Simulation summary

Ti2O3(C2O4) (C2/m) by r2SCAN+rVV10 => static k value 17.9
KNbO2 (P63/mmc), temperature: 300 by Boltzmann equation in PET-MAD, on a structure that the potential relaxed and DFT didn't => average lattice thermal conductivity at 300 K from the Boltzmann transport equation with a machine-learned potential 28.77 W/m-K, phonon thermal conductivity in the direction of highest conductivity at 300 K from Boltzmann transport calculations with an ML potential 38.45 W/m-K, κ_L along the lowest-κ direction at 300 K (MLIP, BTE) 9.42 W/m-K, anisotropy factor κ_lat(max)/κ_lat(min) at T = 300 K from the BTE with MLIP force constants 4.08, isotopically pure mean κ_L at 300 K (MLIP, BTE) 29.48 W/m-K, average phonon linewidth-to-frequency ratio at 300 K from the Boltzmann transport equation with a machine-learned interatomic potential 0.5 %
Mg5NiB2 (I4/mcm), no spin by r2SCAN meta-GGA => atomic volume 15.1 Å³/atom
Nb3CS2 (R-3m) by r2SCAN meta-GGA => magnetic moment 0.00 μB per atom
RbY3Zn4Te2 (R3m) by r2SCAN meta-GGA => plasma frequency anisotropy ω_p,mid/ω_p,min 8.9
defect chalcopyrite ZnIn2Se4 by r2SCAN meta-GGA => density ρ 5.27 g cm⁻³, ΔE vs. competing phases -20 meV atom⁻¹, cohesive energy (E_coh) 3.10 eV/atom; vs experiment: density = 5.44 g/cm³ (defect chalcopyrite)
ZrNiAl-type YPdAl by r2SCAN meta-GGA => atomic volume 19.9 Å³/atom
LiInTe2 (P3m1) by r2SCAN+rVV10 => density ρ 5.33 g cm⁻³, ΔE vs. competing phases 106 meV atom⁻¹, cohesive energy (E_coh) 2.96 eV/atom; vs experiment: LiInTe2 (tetragonal, I-42d): density = 4.87 g/cm³
NaCu2TaSe4 (P-42m) by r2SCAN+rVV10 => density ρ 5.01 g cm⁻³, ΔE vs. competing phases 67 meV atom⁻¹, cohesive energy (E_coh) 4.27 eV/atom
GeCN2 (P2/c) by r2SCAN with independent particles and HSE06's gap, at 589 nm => birefringence Δn at 589 nm for a photon energy below the direct gap 0.962, sub-direct-gap refractive index n(589 nm) 2.22
KLiPb2Te3 (R3m) by r2SCAN meta-GGA => optical permittivity ε_opt 9.44, lowest zone-centre optical mode frequency 31 cm^-1, frequency of the highest optical mode at the Γ point (LO–TO splitting included) 348 cm^-1
ZrTi2Hg (P42/mmc), wavelength: 633, thickness: 10 by PBEsol, for the best-conducting or the mean polarisation (remark: above a zero of ε1 at 0.33 eV that is too damped to count) => E_pl of the lowest plasmon mode (best-conducting or average polarization) 14.67 eV